Calculations on Pd2Cd5Au (Cmmm) with PBEsol yield a K_0 of 115 GPa.

Calculations on In4GaSb5 (R3m) with r2SCAN yield a K_0 of 45 GPa.